Calculated properties

## surface step CH2CHO* + O* → CH2CO* + OH* on the (0001) face of ruthenium
optB88-vdW//rev-vdW-DF2 results
remark: the same calculation in rev-vdW-DF2 missed its lab check
activation energy Ea (reference: reactants adsorbed separately): 1.44 eV

## surface step MoH2* + H* → MoH* + H2* on the (110) face of molybdenum
optB88-vdW//rev-vdW-DF2 results
remark: the same calculation in rev-vdW-DF2 missed its lab check; only an estimate, as no saddle converged
activation energy Ea (reference: reactants adsorbed separately): 1.23 eV